Computed values

DFT (PBEsol) gives in-plane Ta diffusion at the Ir(111)/TiN(111) coincidence interface (Ti-terminated TiN) (domain-matched at 16:13 surface unit cells, 13.9° twist, TiN carrying strains of 0.8% and 0.8%) (remark: the same calculation in r2SCAN missed its lab check; an idealized interface; metastable, as the host can rebuild around the defect) a relative energy of the substitutional Ta–vacancy pair on Ir sites, referenced to the most stable Ta state there of 1.22 eV.
PBEsol on HSE06 geometries gives an In vacancy with added 2 H (charge +1; 1.5 Å into the amorphous In3GaZn2O8 from the interface; nearest its centre are Zn at 1.3 Å, O at 1.3 Å and H at 1.6 Å) in a stack of all-amorphous Al₂O₃-on-In₃GaZn₂O₈ stack (remark: atoms' shifts narrowly missed their lab check; one small model of the interface; includes a wider rearrangement of the stack) a Ga 2p ΔBE due to the defect (initial state, single atom, r = 3.9 Å from the defect centre) of 0.40 eV, an O 1s ΔBE due to the defect (initial state, single atom, r = 4.3 Å from the defect centre) of -0.44 eV, an Al 2p ΔBE due to the defect (initial state, single atom, r = 4.4 Å from the defect centre) of 0.39 eV, a defect-induced O 1s XPS binding energy shift in the initial-state approximation for the one atom of the lower-valued of 2 types located 4.6 Å from the center of the defect of 0.31 eV, an initial-state O 1s core-electron binding energy shift (ΔCEBE) induced by the defect on one atom lying 4.6 Å from its centre, the higher in value of 2 classes at that radius of 0.52 eV and an O 1s ΔBE due to the defect (initial state, single atom, r = 5.2 Å from the defect centre) of -0.05 eV.